CsCrAs [P4/nmm]
functional: r2SCAN
shear modulus: 14 GPa
Young's modulus: 34 GPa

Fe5O8 [P21/c]
functional: r2SCAN+U
shear modulus: 83 GPa
Young's modulus: 217 GPa

cadmium fluoride (CdF2) [P42/mnm]
functional: r2SCAN
shear modulus: 17 GPa
Young's modulus: 47.1 GPa
measured: CdF2 (Fm-3m): shear modulus 33 GPa

V(OH)2 [P-3m1]
functional: r2SCAN+U
shear modulus: 34 GPa
Young's modulus: 85 GPa

CrMoO3 [R3c]
functional: r2SCAN+U
shear modulus: 87 GPa
Young's modulus: 231 GPa

Ru3O8 [P21/c]
functional: r2SCAN
shear modulus: 98 GPa
Young's modulus: 238 GPa

SnP2S6 [R3]
functional: r2SCAN
shear modulus: 12 GPa
Young's modulus: 30 GPa

Mn6SiO8 [I-4]
functional: r2SCAN+U
shear modulus: 25 GPa
Young's modulus: 61 GPa